DFT results

crystal; space group; case; method; remark; result
TaN; P-6m2; B migration by the interstitial mechanism, at rest B takes a site of N and pushes that atom out; r2SCAN+rVV10 on rescaled r2SCAN geometries; "not checked against measurements; the path seems to pass a lower site, so the real barrier is higher; reaching this path from the most stable site may cost more"; "migration barrier for 3D diffusion without ZPE correction 2.80 eV; energy barrier to diffusion in 3D with zero-point vibrational energy from r2SCAN 2.79 eV"
titanium monosilicide; Pnma, no. 62; interstitial B diffusion; PBEsol on rescaled r2SCAN geometries; not checked against measurements; "migration barrier for 3D diffusion without ZPE correction 2.11 eV; energy barrier to diffusion in 3D with zero-point vibrational energy from r2SCAN 2.09 eV"
W; Im-3m; N migration by the interstitial mechanism; PBEsol on rescaled r2SCAN geometries; the same calculation in r2SCAN missed its lab check on diffusivities; "migration barrier for 3D diffusion without ZPE correction 0.78 eV; energy barrier to diffusion in 3D with zero-point vibrational energy from r2SCAN 0.76 eV"
Ni3Si; Pm-3m; O migration by the interstitial mechanism; RPBE on rescaled r2SCAN geometries; not checked against measurements; "migration barrier for 3D diffusion without ZPE correction 0.73 eV; energy barrier to diffusion in 3D with zero-point vibrational energy from r2SCAN 0.67 eV"
Ta2N; P-31m; O migration by the interstitial mechanism; r2SCAN meta-GGA; not checked against measurements; "migration barrier for 3D diffusion without ZPE correction 2.02 eV; ZPE-corrected migration barrier for 3D diffusion 2.03 eV"
aluminum; Fm-3m, no. 225; interstitial O diffusion; r2SCAN+rVV10 on rescaled r2SCAN geometries; the same calculation in r2SCAN missed its lab check on diffusivities; "migration barrier for 3D diffusion without ZPE correction 1.27 eV; energy barrier to diffusion in 3D with zero-point vibrational energy from r2SCAN 1.24 eV"
copper; Fm-3m, no. 225; interstitial S diffusion; r2SCAN+rVV10 on rescaled r2SCAN geometries; "not checked against measurements; the small cell strains the saddle, raising its energy"; "migration barrier for 3D diffusion without ZPE correction 0.64 eV; energy barrier to diffusion in 3D with zero-point vibrational energy from r2SCAN 0.62 eV"
AlIr; Pm-3m, no. 221; interstitial F diffusion; PBEsol on rescaled r2SCAN geometries; "not checked against measurements; the real crystal is probably full of vacancies, unlike this ideal one"; "migration barrier for 3D diffusion without ZPE correction 0.35 eV; energy barrier to diffusion in 3D with zero-point vibrational energy from r2SCAN 0.34 eV"
Au; Fm-3m; O migration by the interstitial mechanism; PBEsol on rescaled r2SCAN geometries; the same calculation in r2SCAN missed its lab check on diffusivities; "migration barrier for 3D diffusion without ZPE correction 0.57 eV; energy barrier to diffusion in 3D with zero-point vibrational energy from r2SCAN 0.54 eV"
titanium aluminide; P4/mmm, no. 123; interstitial N diffusion; PBEsol on rescaled r2SCAN geometries; "not checked against measurements; run without spin, though r2SCAN would give the crystal moments; reaching this path from the most stable site may cost more"; "migration barrier for 3D diffusion without ZPE correction 2.56 eV; energy barrier to diffusion in 3D with zero-point vibrational energy from r2SCAN 2.53 eV"
AlCTa2; P63/mmc, no. 194; interstitial H diffusion; r2SCAN meta-GGA; not checked against measurements; "migration barrier for 3D diffusion without ZPE correction 2.59 eV; ZPE-corrected migration barrier for 3D diffusion 2.70 eV"
MoN; Pnma; H migration by the interstitial mechanism; r2SCAN meta-GGA; not checked against measurements; "migration barrier for 3D diffusion without ZPE correction 0.58 eV; ZPE-corrected migration barrier for 3D diffusion 0.60 eV"
Pd; Fm-3m; H migration by the interstitial mechanism; PBEsol on rescaled r2SCAN geometries; "the same calculation in r2SCAN missed its lab check on activation energies; run without spin, though r2SCAN would give the crystal moments"; "migration barrier for 3D diffusion without ZPE correction 0.27 eV; energy barrier to diffusion in 3D with zero-point vibrational energy from r2SCAN 0.39 eV"
AlCTi2; P63/mmc, no. 194; interstitial O diffusion; r2SCAN+rVV10 on rescaled r2SCAN geometries; "not checked against measurements; reaching this path from the most stable site may cost more"; "migration barrier for 3D diffusion without ZPE correction 4.58 eV; energy barrier to diffusion in 3D with zero-point vibrational energy from r2SCAN 4.59 eV"
molybdenum phosphide; P-6m2, no. 187; interstitial H diffusion; RPBE on rescaled r2SCAN geometries; not checked against measurements; "migration barrier for 3D diffusion without ZPE correction 1.62 eV; energy barrier to diffusion in 3D with zero-point vibrational energy from r2SCAN 1.64 eV"
ruthenium aluminide; Pm-3m, no. 221; interstitial He diffusion; r2SCAN+rVV10 on rescaled r2SCAN geometries; "not checked against measurements; the barrier differs much at the rougher settings that chose the path"; "migration barrier for 3D diffusion without ZPE correction 0.39 eV; energy barrier to diffusion in 3D with zero-point vibrational energy from r2SCAN 0.38 eV"